1. hafnium germanate (space group Cmmm, No. 65): r2SCAN calculated band-gap energy 2.26 eV
2. lanthanum yttriate (space group P3m1, No. 156), +1.2% uniaxial strain parallel to [1-100]: LDA E(ε) − E(0) 0.420 meV atom⁻¹, stress along the uniaxial loading direction (positive for tension) 0.736 GPa
3. Fe2RuPt (space group P4/mmm, No. 123), pressurized to 2 GPa: SevenNet-0 (machine-learned potential) cell volume per atom 13.6 Å³/atom
4. Hf3GeO8 (space group P-43m): rSCAN calculated band-gap energy 4.81 eV
5. Al2AsP (space group R3m, No. 160), biaxial ε∥ = +0.5%, (11-20) plane: PBE cell volume per atom 22.4 Å³/atom
6. HgMn3Te4 (space group P-3m1), spins ferromagnetic: PBE DOS within ~0.4 eV of EF 0.610 states/eV per atom, degree of spin polarisation around EF 0.81 %, maximum site-projected spin moment 3.578 μ_B
7. Ti3PtSi4 (space group Pm, No. 6), biaxial ε∥ = +1%, (001) plane: PBEsol lattice constant a 4.973 angstrom, b 3.752 angstrom, unit cell dimension c 6.246 angstrom, density ρ 6.431 g cm⁻³, mean nearest-neighbor separation 2.479 angstrom, shortest Si–neighbor distance in the first coordination shell 2.443 angstrom
8. PtNiSi (space group F-43m), -1.5% biaxial strain in the (110) plane: SevenNet-0 (machine-learned potential) cell volume per atom 14.1 Å³/atom
9. Co4GeSi3 (space group R3, No. 146): PBE (remark: without LO-TO splitting) highest-frequency Γ mode without LO–TO splitting 410 cm-1
10. Sc2InGaAl2N6 (space group C2, No. 5), C2-ordered, unlike-pair fraction 43%: PBE (remark: doubtful: it includes the strain energy of another functional's geometry) configurational energy relative to the ordered C2 structure containing 71% unlike pairs -1.970 meV atom⁻¹
11. KInTi2O6 (space group I-42m, No. 121), pressurized to 4 GPa: PBEsol calculated direct band gap 1.759 eV
12. TaNb2VO10 (space group Pm, No. 6): PBEsol shortest Ta–neighbor distance in the first coordination shell 1.858 angstrom, largest Ta–ligand distance in the first coordination shell 2.177 angstrom
13. MgZn3S4 (space group P3m1, No. 156): MACE-MPA-0+D3(BJ) (machine-learned potential) lowest zone-center optical phonon frequency (negative if imaginary) 48.83 cm-1
14. HgMg3S3Se (space group P3m1, No. 156): PBE lowest zone-center optical phonon frequency (negative if imaginary) 30.72 cm-1
15. smithsonite (zinc(II) carbonate): HSE06@PBE calculated direct band gap 6.843 eV
16. BiSbTe3 (space group P2/m, No. 10), uniaxial strain ∥ [010]: +3%, transverse dimensions constant: HSEsol calculated direct band gap 0.381 eV